According to r2SCAN+rVV10, Co(SCN)2 (cobalt thiocyanate) in C2/m, #12 has an E above hull of 360 meV/atom, an atomization energy per atom of 5.03 eV atom⁻¹ and a calculated density of 2.77 g/cm^3. As measured, it has a density of 1.955 g/cm³.
According to r2SCAN, ordered Rb1.5K0.5MgH4 in P-3m1, #164 has an energy separation between the two highest valence bands of 0.23 eV.
According to r2SCAN shifted to the HSE06 gap, BaMo3O10 (barium trimolybdate) in P2_1/c, #14 has a direct absorption edge (α = 1 μm⁻¹) of 3.95 eV, a calculated absorption onset energy minus bandgap of 0.19 eV, a direct absorption edge (α = 10 μm⁻¹) of 4.51 eV, an α_dir(589 nm) of 0.00 per μm and an ideal solar cell efficiency η (thickness L = 0.5 μm, direct absorption) of 0.1 %.
At the r2SCAN+rVV10 level, C11H16O5 in P-1, #2 shows an energy separation between the two highest valence bands of 0.06 eV.
At the r2SCAN level, Mg4Pd3In8 in P-4m2 shows a ρλ along the worst axis of 16.5 ×10⁻¹⁶ Ω m².
At the r2SCAN+rVV10 level, K2PaNpS4 in P2/m shows an atomic volume of 26.3 A^3/atom.
At the r2SCAN level, K2Li2IrO4 in C2/m shows a net spin moment of 0.11 μ_B/atom.
At the r2SCAN level, Ir-193 Moessbauer spectrometry of Sr4ZnIr3O12 in P-1, #2 shows a mean isomer shift δ with respect to metallic iridium of -0.70 mm/s.
According to r2SCAN, Cu6AuZn2 in C2/m, #12 has a ρλ along the worst axis of 8.46 ×10⁻¹⁶ Ω m².
According to r2SCAN, SrPt2Sn2 in C2/m, #12 has a CIELAB lightness L* of 79, a CIELAB a* (+ red, − green) of -1, a b* value of 18 and a C*_ab of 18.
According to r2SCAN+rVV10, FePdTe4 in P2/m, #10 has a compression modulus of 49 GPa.
According to r2SCAN, Sr3NpO6 in R-3, #148 has an energy separation to the next valence band of the same spin of 0.86 eV and an energy distance to the opposite-spin VBM of 0.02 eV.
At the r2SCAN level, orthorhombic Gd2TiO5 shows a ratio of bulk modulus to shear modulus of 2.12, a compressional wave velocity of 5.65 km s⁻¹, a transverse sound velocity of 3.04 km s⁻¹, a mean sound speed of 3.39 km s⁻¹, a Debye characteristic temperature of 425 K and a lower limit of lattice thermal conductivity of 1.2 W/(m·K).
According to r2SCAN, TlLa(SO4)2 in R-3m, #166 has an atomic volume of 14.4 A^3/atom.
According to HSE06, KCuF5 in Imma has a calculated direct band gap of 2.37 eV.
According to r2SCAN, SrNiSi in P2_13, #198 has an enthalpy of formation of -0.55 eV atom⁻¹.